DFT results

HSE06-D3(BJ)//r²SCAN+rVV10 gives the etch step (*O)2Si(OH)2 + H2O(g) → (*O)Si(OH)3 + *OH (H2O breaking the Si-O back bond; once the site has reacted with 1 H2O) on amorphous SiO2 slab terminated with OH at an areal density of 4.1 nm⁻² (four-coordinate Si site, Si-O = 1.62/1.63/1.63/1.64 Å in the initial state, 1.63 Å bond dissociates, 1.45 nm² periodic cell) (remark: not checked against measurements; one patch of a glass that a learned potential made; one site of one small amorphous model; the surface is metastable, as it has a lower form) an adsorption energy of the pre-reaction complex (negative if exothermic) of -0.73 eV, an energy of the product state with respect to the non-interacting reactants of -0.45 eV and a ΔEr for the best of the sites examined (separated reactants to product) of -0.59 eV. HSE06-D3(BJ)//r²SCAN+rVV10 gives the reaction GeCl4(g) → GeCl3* + Cl* (dissociative adsorption) at two top atoms that surface each other across a trough (bare Si and bare Si) on otherwise H-terminated Si(110) (1.25 nm² simulation cell) (remark: not checked against measurements) a precursor-state adsorption energy before reaction (negative = bound) of -0.51 eV and an overall reaction energy, from the separated reactants to the product of -3.16 eV.